Relaxed structures from a DFT study of an As vacancy near the interface of Al2O3 on Ga-terminated GaAs(001)

They can include metastable forms and reference structures, such as a clean host or a free molecule. Learned potentials proposed many of the starting structures, and made any amorphous part.

A periodic cell (Al56As47Ga56H2O95, net moment 1 μB), relaxed in r2SCAN:
256
Lattice="11.3358 0 0 0 11.3358 0 -0.0466 0.1965 31.2178" pbc="T T T"
Ga 8.658 8.701 0.154
Ga 2.585 8.819 0.23
Ga 8.163 2.746 0.254
O 1.716 4.076 0.264
Ga 5.794 5.497 0.311
Ga 0.132 11.248 0.306
Ga 5.272 0.471 0.488
Ga 2.858 2.898 0.986
As 9.815 4.293 1.372
As 1.262 7.151 1.464
As 7.061 7.261 1.474
As 4.106 10.053 1.702
As 9.892 10.055 1.731
As 1.333 1.323 1.91
As 6.968 1.46 1.87
As 4.368 4.439 1.943
Ga 8.456 5.735 2.899
Ga 11.216 2.96 2.97
Ga 2.689 5.834 3.018
Ga 11.291 8.527 3.035
Ga 5.607 8.593 2.987
Ga 8.447 0.038 3.183
Ga 5.697 2.961 3.316
Ga 2.781 11.337 3.287
As 1.324 4.337 4.43
As 9.844 7.118 4.429
As 4.159 7.214 4.444
As 9.845 1.554 4.491
As 6.997 9.946 4.511
As 4.199 1.499 4.598
As 7.131 4.427 4.553
As 1.317 9.912 4.569
Ga 11.253 0.087 5.891
Ga 2.729 2.934 5.916
Ga 8.47 2.941 5.949
Ga 11.261 5.734 5.876
Ga 5.58 5.787 5.873
Ga 8.437 8.527 5.89
Ga 5.619 0.056 5.955
Ga 2.776 8.556 5.95
As 1.33 1.487 7.331
As 7.037 1.503 7.329
As 4.178 4.351 7.303
As 1.345 7.132 7.327
As 6.994 7.16 7.332
As 9.848 9.985 7.299
As 9.876 4.338 7.353
As 4.181 9.983 7.351
Ga 2.754 0.059 8.742
Ga 8.459 0.081 8.723
Ga 5.581 2.904 8.716
Ga 2.766 5.74 8.746
Ga 8.414 5.735 8.734
Ga 11.272 8.574 8.726
Ga 11.264 2.906 8.756
Ga 5.587 8.57 8.764
As 4.177 1.474 10.136
As 1.352 4.317 10.142
As 6.993 4.313 10.149
As 9.838 7.157 10.129
As 7.036 10.006 10.122
As 9.846 1.488 10.18
As 4.157 7.166 10.186
As 1.358 9.965 10.181
Ga 2.734 2.866 11.533
Ga 11.263 5.743 11.535
Ga 8.412 8.572 11.528
Ga 5.616 11.389 11.529
Ga 11.298 0.08 11.573
Ga 8.418 2.926 11.584
Ga 5.563 5.721 11.567
Ga 2.749 8.549 11.668
As 4.105 4.288 12.928
As 7.032 7.14 12.933
As 1.357 1.49 13.013
As 6.927 1.518 13.013
As 9.884 4.32 12.97
As 1.271 7.107 13.04
As 9.89 9.921 12.967
As 4.252 10.018 13.006
Ga 8.691 0.305 14.105
Ga 2.87 0.142 14.41
Ga 5.457 2.962 14.446
Ga 11.305 2.954 14.443
Ga 2.573 5.505 14.398
Ga 8.549 5.823 14.353
Ga 5.553 8.461 14.382
Ga 11.257 8.549 14.544
As 6.997 4.446 15.607
As 4.049 6.975 15.611
As 1.607 9.923 15.743
As 9.862 1.443 15.837
As 9.534 7.426 15.932
As 4.107 1.589 15.987
As 1.11 4.388 16.025
Ga 7.059 8.81 16.518
Ga 8.14 2.818 16.908
Ga 5.647 5.891 17.045
Ga 0.215 11.404 17.002
Ga 5.8 0.233 17.26
Ga 2.838 8.231 17.27
Ga 2.235 2.759 17.565
O 6.498 7.478 17.749
Ga 10.937 6.52 17.788
O 6.921 1.706 17.906
O 1.139 7.713 17.903
H 4.984 5.009 18.14
O 1.204 1.263 18.162
O 8.605 3.626 18.47
O 11.078 10.438 18.489
O 4.133 8.402 18.602
O 4.66 11.114 18.682
O 11.155 5.025 18.866
O 2.758 3.782 19.067
O 10.244 7.678 19.125
Al 0.42 8.877 19.085
O 1.996 10.006 19.391
Al 7.442 2.403 19.538
Al 5.952 7.765 19.491
Al 0.964 11.458 19.615
Al 9.896 3.885 19.709
Al 3.674 9.65 19.789
Al 1.23 4.759 20.038
Al 5.193 0.547 20.127
Al 4.33 3.727 20.108
O 6.249 3.772 20.057
O 7.538 6.975 20.111
O 6.899 0.67 20.319
O 0.236 3.154 20.33
O 5.213 6.306 20.324
O 1.917 6.502 20.325
O 8.999 2.354 20.413
Al 9.108 7.618 20.478
O 6.119 9.307 20.465
O 4.358 2.028 20.681
Al 7.011 5.369 20.712
O 10.854 11.364 20.812
O 8.969 4.978 20.853
O 0.295 8.76 20.884
O 1.808 0.978 21.017
Al 3.578 6.614 21.007
O 8.852 9.327 20.997
O 3.757 8.408 21.159
Al 7.414 10.425 21.201
O 4.168 10.88 21.204
O 3.402 4.67 21.291
Al 9.695 1.18 21.406
Al 0.631 7.077 21.497
O 0.308 5.258 21.647
Al 10.45 9.842 21.642
Al 0.864 2.3 21.703
Al 3.349 1.088 21.83
O 9.988 7.154 22.055
O 8.588 0.181 22.241
Al 4.997 9.273 22.196
Al 9.958 5.276 22.377
O 6.747 5.263 22.485
O 10.747 1.895 22.655
O 2.16 2.824 22.811
O 6.479 10.318 22.826
O 3.573 6.519 22.929
Al 3.059 4.513 23.039
O 6.026 7.885 23.029
O 1.086 7.61 23.138
O 6.681 2.126 23.233
O 9.005 3.878 23.307
Al 5.411 6.2 23.34
O 10.74 9.707 23.399
O 3.994 0.849 23.459
Al 7.211 3.834 23.459
O 3.721 9.396 23.615
O 4.689 4.346 23.667
Al 7.65 0.352 23.751
Al 2.697 7.883 23.817
Al 10.671 7.613 23.856
Al 9.829 2.507 24.038
O 10.618 5.815 24.029
Al 7.118 8.884 24.08
O 1.506 0.723 24.26
Al 5.341 1.658 24.257
Al 0.391 10.71 24.503
Al 3.087 10.889 24.479
Al 1.557 2.617 24.612
O 2.075 4.475 24.57
O 8.224 10.207 24.589
O 8.792 7.827 24.678
O 8.756 1.409 24.838
O 11.173 3.112 24.979
O 6.852 4.229 25.138
O 5.312 6.293 25.097
O 1.76 9.741 25.08
O 6.411 0.52 25.197
Al 5.044 4.458 25.447
Al 10.897 4.83 25.412
O 4.711 2.65 25.545
O 2.379 7.209 25.518
Al 9.493 9.408 25.483
O 11.027 8.159 25.611
O 6.106 8.967 25.624
O 10.604 10.809 25.841
Al 2.276 5.481 26.034
O 3.988 11.4 25.955
Al 1.347 8.474 26.251
Al 7.79 1.172 26.411
O 2.043 2.319 26.376
O 9.419 5.141 26.35
Al 5.871 7.348 26.354
Al 5.651 10.539 26.368
Al 8.992 7.128 26.497
Al 3.715 1.737 26.611
Al 7.634 4.59 26.69
O 3.773 4.867 26.678
O 0.653 5.255 26.751
O 7.368 6.524 26.812
O 7.942 2.801 27.041
O 8.892 8.935 27.092
O 6.683 0.175 27.607
O 4.631 7.241 27.601
Al 10.54 11.1 27.566
O 9.076 0.699 27.815
Al 0.876 2.309 27.771
O 6.077 4.544 27.78
O 2.097 9.016 27.786
O 4.842 9.845 27.855
O 0.71 0.566 28.026
O 10.691 3.17 27.995
O 9.953 6.93 28.008
Al 10.414 5.188 28.103
O 4.359 1.689 28.229
Al 4.529 5.546 28.273
Al 9.031 2.663 28.431
Al 3.762 8.545 28.403
O 11.014 9.715 28.526
O 8.659 4.519 28.773
Al 9.662 8.561 28.761
Al 4.841 11.324 28.771
Al 1.431 10.362 28.919
O 1.869 2.845 29.127
O 3.08 5.369 29.173
Al 7.702 11.466 29.209
Al 6.977 4.866 29.279
O 3.032 11.295 29.299
Al 3.143 1.723 29.539
O 0.122 5.361 29.583
O 5.72 6.05 29.723
O 8.424 9.847 29.71
Al 1.729 4.578 29.806
O 8.294 1.855 29.881
O 3.551 8.474 30.087
O 6.02 11.458 30.085
H 10.775 0.953 30.393
O 9.788 7.733 30.474
O 1.185 10.14 30.706
O 6.895 4.214 30.912
O 3.943 1.97 31.066
Ga 10.861 6.268 31.129

A periodic cell (Al56As47Ga56H2O95, charge +1), relaxed in r2SCAN:
256
Lattice="11.3358 0 0 0 11.3358 0 -0.0466 0.1965 31.2178" pbc="T T T"
Ga 8.645 8.698 0.168
Ga 8.152 2.732 0.273
O 1.729 4.097 0.253
Ga 5.776 5.498 0.346
Ga 2.558 8.826 0.25
Ga 0.106 11.259 0.324
Ga 5.253 0.472 0.489
Ga 2.848 2.905 0.987
As 9.79 4.295 1.401
As 1.236 7.16 1.489
As 7.035 7.274 1.495
As 4.077 10.068 1.717
As 9.861 10.069 1.751
As 1.308 1.345 1.92
As 6.936 1.464 1.887
As 4.339 4.448 1.973
Ga 8.427 5.748 2.926
Ga 11.192 2.973 3.006
Ga 5.576 8.613 3.015
Ga 2.661 5.85 3.054
Ga 11.261 8.543 3.062
Ga 8.413 0.052 3.215
Ga 2.749 0.022 3.304
Ga 5.669 2.972 3.345
As 9.806 1.58 4.526
As 1.286 4.364 4.47
As 9.807 7.139 4.459
As 4.121 7.244 4.482
As 4.158 1.523 4.626
As 7.095 4.45 4.582
As 1.28 9.941 4.595
As 6.95 9.974 4.55
Ga 11.214 0.113 5.926
Ga 5.547 5.817 5.906
Ga 11.22 5.764 5.92
Ga 8.396 8.552 5.919
Ga 5.566 0.091 6.001
Ga 2.688 2.958 5.952
Ga 8.431 2.978 5.992
Ga 2.734 8.594 5.993
As 4.136 4.385 7.333
As 9.799 10.014 7.329
As 1.278 1.523 7.376
As 6.99 1.542 7.372
As 9.826 4.384 7.411
As 1.29 7.181 7.374
As 6.95 7.2 7.375
As 4.114 10.038 7.414
Ga 2.673 0.11 8.828
Ga 8.411 0.109 8.755
Ga 5.531 2.949 8.757
Ga 11.201 2.928 8.807
Ga 2.722 5.78 8.766
Ga 8.374 5.8 8.799
Ga 5.547 8.63 8.797
Ga 11.21 8.622 8.783
As 4.125 1.532 10.198
As 9.787 1.493 10.236
As 1.297 4.368 10.162
As 6.96 4.35 10.19
As 4.097 7.235 10.203
As 9.772 7.248 10.231
As 6.995 10.053 10.177
As 1.217 10.048 10.282
Ga 5.54 5.799 11.547
Ga 5.608 0.135 11.577
Ga 2.664 2.937 11.572
Ga 8.336 2.893 11.622
Ga 11.222 5.792 11.559
Ga 2.646 8.609 11.659
Ga 8.404 8.732 11.67
Ga 11.112 0.1 11.781
As 9.848 4.31 12.925
As 4.052 4.43 12.905
As 6.999 7.218 12.985
As 4.163 10.084 12.996
As 1.313 1.538 13.07
As 6.905 1.536 13.098
As 1.193 7.191 13.091
As 9.594 10.133 13.33
Ga 5.22 8.293 14.211
Ga 5.365 3 14.316
Ga 8.491 5.761 14.277
Ga 2.674 5.727 14.412
Ga 2.844 0.208 14.466
Ga 11.225 2.981 14.456
Ga 11.181 8.693 14.546
Ga 8.004 0.227 14.943
As 6.924 4.438 15.51
As 1.535 10.002 15.782
As 1.401 4.253 15.926
As 9.821 6.994 15.9
As 3.964 7.164 15.911
As 9.825 1.64 15.96
As 4.132 1.689 15.966
Ga 6.157 0.559 16.891
Ga 0.149 0.18 17.009
Ga 8.278 3.216 17.027
Ga 5.551 5.713 17.02
Ga 0.3 5.938 17.26
Ga 2.388 2.68 17.61
Ga 2.657 8.611 17.635
O 7.097 2.043 17.945
Ga 8.55 6.478 17.899
O 0.982 7.638 17.894
H 4.945 4.632 18.014
O 6.717 6.874 17.998
O 1.287 1.191 18.2
O 8.85 4.547 18.29
O 5.133 11.184 18.262
O 11.177 10.29 18.425
O 4.336 8.281 18.659
Al 11.143 8.576 18.845
O 0.051 5.093 18.904
O 2.804 3.873 18.999
O 9.624 7.567 19.063
O 2.364 9.943 19.178
Al 5.874 7.522 19.519
Al 1.121 11.247 19.539
Al 7.37 2.292 19.671
Al 10.081 4.035 19.66
Al 5.184 0.645 19.761
Al 3.953 9.512 19.875
O 9.108 2.395 20.028
Al 4.4 4.008 20.023
O 6.431 3.758 20.148
Al 1.427 4.739 20.124
O 4.971 6.001 20.231
O 6.861 0.678 20.278
O 1.94 6.583 20.307
O 4.393 2.134 20.439
O 0.326 3.171 20.358
O 7.399 6.859 20.425
O 6.084 9.19 20.466
O 0.063 8.636 20.63
Al 8.93 7.634 20.719
O 10.883 11.346 20.683
O 9.087 4.905 20.932
Al 7.263 5.164 20.886
O 4.279 10.966 20.91
O 1.877 0.855 20.992
Al 3.512 6.589 21.081
O 8.784 9.361 21.061
Al 9.727 1.231 21.205
O 3.842 8.353 21.242
Al 7.333 10.45 21.172
O 3.145 4.61 21.278
Al 0.642 7.088 21.43
Al 3.496 1.09 21.641
O 0.336 5.309 21.648
Al 10.438 9.87 21.562
Al 0.924 2.193 21.666
O 8.564 0.31 22.109
O 9.923 7.134 22.145
Al 5.121 9.134 22.282
O 10.731 1.875 22.541
Al 10.051 5.242 22.454
O 6.794 5.184 22.582
O 2.128 2.785 22.829
O 6.497 10.293 22.8
O 3.569 6.501 22.949
O 1.093 7.671 23.047
Al 2.995 4.456 23.056
O 6.111 7.798 23.073
O 6.692 2.1 23.242
O 4.035 0.801 23.31
O 10.807 9.752 23.28
O 9.043 3.847 23.35
Al 5.41 6.121 23.379
Al 7.256 3.768 23.561
O 4.654 4.343 23.634
O 3.795 9.369 23.592
Al 7.697 0.321 23.705
Al 2.687 7.899 23.823
Al 10.706 7.587 23.853
Al 9.866 2.427 23.986
O 10.699 5.795 24.07
Al 7.208 8.791 24.133
Al 5.341 1.567 24.232
O 1.532 0.688 24.253
Al 3.114 10.882 24.387
O 8.31 10.154 24.493
Al 0.418 10.673 24.467
Al 1.56 2.574 24.615
O 2.057 4.436 24.595
O 8.793 7.775 24.716
O 8.781 1.36 24.81
O 11.172 3.052 24.958
O 1.809 9.675 24.979
O 5.294 6.255 25.12
O 6.452 0.456 25.166
O 6.819 4.19 25.193
Al 5.009 4.411 25.439
Al 10.88 4.763 25.44
O 4.672 2.6 25.474
O 2.348 7.173 25.5
Al 9.519 9.378 25.512
O 11.055 8.197 25.556
O 6.151 8.931 25.632
O 10.644 10.778 25.826
O 4.016 11.388 25.861
Al 2.256 5.448 26.058
Al 1.366 8.477 26.229
O 9.394 5.119 26.346
Al 7.805 1.131 26.401
O 2.031 2.281 26.375
Al 5.855 7.317 26.37
Al 5.661 10.511 26.357
Al 8.953 7.086 26.525
Al 3.703 1.698 26.583
O 3.76 4.821 26.676
Al 7.611 4.551 26.751
O 0.634 5.205 26.77
O 7.337 6.491 26.85
O 7.934 2.758 27.03
O 8.887 8.912 27.093
O 4.608 7.224 27.602
Al 10.554 11.088 27.56
O 6.695 11.474 27.587
O 9.085 0.676 27.797
Al 0.867 2.3 27.778
O 6.042 4.504 27.815
O 2.088 9.028 27.758
O 4.809 9.838 27.823
O 0.709 0.557 28.037
O 10.671 3.153 27.997
O 9.95 6.915 28.004
Al 10.393 5.167 28.118
O 4.344 1.649 28.199
Al 4.496 5.526 28.281
Al 9.014 2.629 28.43
Al 3.737 8.531 28.398
O 11.01 9.698 28.52
O 8.607 4.5 28.738
Al 9.657 8.549 28.777
Al 4.808 11.292 28.78
Al 1.42 10.353 28.938
O 1.869 2.851 29.117
O 2.995 5.424 29.103
Al 7.684 11.444 29.211
Al 6.936 4.844 29.308
O 3.016 11.29 29.311
Al 3.138 1.723 29.529
O 0.076 5.338 29.604
O 5.66 6.014 29.746
O 8.415 9.833 29.709
Al 1.7 4.587 29.797
O 8.272 1.836 29.878
O 3.507 8.506 30.078
O 5.999 11.44 30.078
H 10.753 0.955 30.399
O 9.769 7.724 30.481
O 1.157 10.147 30.721
O 6.896 4.221 30.944
O 3.937 1.982 31.053
Ga 10.84 6.259 31.158

A periodic cell (Al56As47Ga56H2O95, charge +1), relaxed in r2SCAN:
256
Lattice="11.3358 0 0 0 11.3358 0 -0.0466 0.1965 31.2178" pbc="T T T"
Ga 8.648 8.705 0.164
Ga 2.567 8.829 0.24
Ga 8.152 2.743 0.269
O 1.737 4.108 0.25
Ga 5.776 5.506 0.335
Ga 0.112 11.261 0.315
Ga 5.256 0.478 0.487
Ga 2.851 2.91 0.981
As 9.795 4.301 1.391
As 1.242 7.164 1.481
As 7.038 7.277 1.489
As 4.083 10.07 1.711
As 9.868 10.071 1.745
As 1.312 1.348 1.911
As 6.941 1.468 1.883
As 4.346 4.451 1.966
Ga 8.43 5.749 2.915
Ga 11.193 2.973 2.994
Ga 2.664 5.849 3.042
Ga 5.579 8.613 3.005
Ga 11.266 8.543 3.052
Ga 8.417 0.051 3.205
Ga 2.752 0.021 3.294
Ga 5.673 2.973 3.337
As 9.812 7.136 4.448
As 9.811 1.576 4.515
As 1.289 4.36 4.458
As 4.126 7.24 4.47
As 6.955 9.969 4.541
As 4.162 1.52 4.617
As 7.101 4.447 4.573
As 1.286 9.938 4.586
Ga 11.217 0.108 5.913
Ga 2.69 2.953 5.939
Ga 5.55 5.812 5.892
Ga 11.221 5.757 5.906
Ga 8.399 8.543 5.907
Ga 5.57 0.083 5.989
Ga 8.435 2.968 5.977
Ga 2.739 8.587 5.978
As 4.14 4.377 7.319
As 9.802 10.007 7.316
As 1.282 1.514 7.364
As 6.994 1.533 7.359
As 9.831 4.37 7.397
As 1.295 7.171 7.358
As 6.955 7.187 7.364
As 4.121 10.025 7.402
Ga 8.412 0.097 8.742
Ga 5.534 2.938 8.74
Ga 2.724 5.768 8.749
Ga 2.678 0.096 8.809
Ga 11.206 2.918 8.795
Ga 8.371 5.773 8.783
Ga 5.554 8.616 8.784
Ga 11.213 8.61 8.761
As 4.132 1.518 10.177
As 9.788 1.485 10.222
As 6.958 4.329 10.189
As 1.308 4.351 10.152
As 4.104 7.214 10.188
As 9.779 7.218 10.196
As 6.998 10.04 10.166
As 1.222 10.034 10.26
Ga 5.523 5.768 11.546
Ga 11.229 5.777 11.537
Ga 5.611 0.13 11.563
Ga 2.679 2.917 11.557
Ga 8.333 2.866 11.623
Ga 2.659 8.599 11.629
Ga 8.416 8.691 11.625
Ga 11.118 0.09 11.753
As 9.851 4.3 12.91
As 4.059 4.383 12.925
As 1.32 1.527 13.049
As 6.979 7.214 12.958
As 4.157 10.084 12.971
As 6.91 1.499 13.114
As 1.221 7.166 13.057
As 9.607 10.086 13.267
Ga 8.437 5.726 14.227
Ga 5.195 8.29 14.185
Ga 11.214 2.949 14.435
Ga 5.395 2.978 14.356
Ga 2.672 5.698 14.412
Ga 2.838 0.195 14.454
Ga 11.242 8.711 14.474
Ga 7.972 11.402 14.905
As 6.961 4.418 15.553
As 9.828 1.488 15.836
As 9.888 6.976 15.781
As 1.554 9.988 15.787
As 1.352 4.259 15.938
As 3.95 7.16 15.884
As 4.12 1.651 15.985
Ga 8.293 2.991 16.919
Ga 0.191 0.193 17.012
Ga 6.057 0.445 16.989
Ga 5.586 5.775 16.992
Ga 0.27 5.938 17.333
Ga 2.396 2.703 17.623
Ga 8.436 7.328 17.578
Ga 2.666 8.629 17.68
O 7.042 1.873 17.876
O 6.684 7.096 17.929
O 0.96 7.657 17.901
H 4.997 4.74 18.01
O 1.296 1.224 18.206
O 8.746 3.842 18.467
O 11.219 10.347 18.452
O 5.033 11.152 18.472
O 4.367 8.34 18.572
O -0.018 5.086 18.939
Al 11.182 8.646 18.865
O 2.841 3.906 18.98
O 9.557 7.806 18.983
O 2.432 10.001 19.164
Al 7.584 2.452 19.508
Al 5.844 7.584 19.543
Al 1.174 11.271 19.563
Al 10.089 3.894 19.692
Al 4.163 9.719 19.705
Al 5.304 0.781 19.888
O 6.439 3.785 20.087
Al 4.421 4.053 20.051
O 9.201 2.309 20.243
Al 1.435 4.744 20.15
O 4.944 6.031 20.189
O 6.99 0.767 20.269
O 1.922 6.604 20.297
O 0.396 3.166 20.371
O 7.382 6.878 20.382
O 6.154 9.282 20.359
O 4.407 2.203 20.522
O 0.072 8.617 20.633
Al 8.908 7.654 20.686
Al 7.293 5.172 20.834
O 10.951 11.296 20.767
O 9.105 4.912 20.895
O 1.923 0.868 21.003
Al 3.511 6.688 21.037
O 4.388 11.025 21.003
O 3.948 8.428 21.094
O 8.794 9.364 21.093
Al 7.376 10.509 21.166
Al 9.782 1.144 21.334
O 3.124 4.637 21.268
Al 0.631 7.073 21.444
Al 10.455 9.821 21.6
Al 3.521 1.123 21.688
Al 0.957 2.189 21.69
O 0.359 5.296 21.676
O 9.93 7.134 22.098
O 8.602 0.254 22.197
Al 5.085 9.234 22.238
Al 10.049 5.246 22.434
O 6.8 5.205 22.538
O 10.798 1.847 22.617
O 2.163 2.785 22.844
O 6.503 10.32 22.792
O 3.576 6.579 22.898
Al 2.985 4.48 23.036
O 1.085 7.679 23.049
O 6.094 7.855 23.02
O 6.701 2.113 23.247
O 9.056 3.849 23.33
Al 5.413 6.174 23.328
O 10.79 9.707 23.329
O 4.036 0.83 23.358
Al 7.264 3.79 23.526
O 3.758 9.409 23.546
O 4.646 4.392 23.602
Al 7.691 0.345 23.737
Al 2.677 7.929 23.821
Al 10.688 7.613 23.857
Al 9.877 2.447 24.011
O 10.676 5.818 24.058
Al 7.183 8.839 24.096
Al 5.351 1.602 24.244
O 1.532 0.693 24.271
Al 3.108 10.906 24.402
O 8.28 10.183 24.54
Al 0.418 10.676 24.481
Al 1.565 2.592 24.621
O 2.055 4.466 24.581
O 8.8 7.804 24.692
O 8.784 1.387 24.834
O 11.182 3.082 24.977
O 1.809 9.678 24.989
O 5.305 6.291 25.077
O 6.445 0.49 25.185
O 6.822 4.212 25.164
Al 5.01 4.452 25.397
Al 10.888 4.797 25.434
O 4.67 2.64 25.47
O 2.359 7.19 25.494
Al 9.509 9.393 25.51
O 11.049 8.189 25.58
O 6.13 8.956 25.608
O 10.64 10.787 25.831
O 4.013 11.405 25.882
Al 2.264 5.469 26.048
Al 1.363 8.477 26.237
O 9.399 5.134 26.345
Al 5.858 7.339 26.343
Al 7.807 1.154 26.414
O 2.041 2.307 26.378
Al 5.661 10.528 26.358
Al 8.964 7.102 26.515
Al 3.715 1.727 26.584
Al 7.608 4.571 26.725
O 3.779 4.856 26.654
O 0.643 5.235 26.765
O 7.341 6.508 26.819
O 7.936 2.784 27.037
O 8.883 8.921 27.094
O 4.621 7.24 27.588
Al 10.553 11.101 27.562
O 6.692 11.494 27.598
O 9.085 0.691 27.803
Al 0.872 2.314 27.776
O 6.061 4.527 27.81
O 2.095 9.034 27.761
O 4.822 9.849 27.828
O 0.713 0.569 28.03
O 10.679 3.169 27.998
O 9.946 6.926 28.006
Al 10.398 5.182 28.118
O 4.356 1.674 28.2
Al 4.516 5.542 28.267
Al 9.02 2.655 28.435
Al 3.75 8.543 28.395
O 11.012 9.71 28.519
O 8.63 4.517 28.759
Al 9.659 8.56 28.772
Al 4.827 11.313 28.771
Al 1.429 10.365 28.928
O 1.873 2.858 29.119
O 3.022 5.416 29.099
Al 7.692 11.459 29.215
Al 6.953 4.863 29.304
O 3.028 11.302 29.3
Al 3.145 1.732 29.526
O 0.094 5.356 29.597
O 5.679 6.036 29.739
O 8.42 9.845 29.71
Al 1.715 4.597 29.792
O 8.279 1.851 29.88
O 3.519 8.501 30.075
O 6.006 11.453 30.081
H 10.756 0.956 30.393
O 9.775 7.734 30.479
O 1.169 10.155 30.713
O 6.893 4.227 30.938
O 3.94 1.987 31.054
Ga 10.847 6.268 31.149
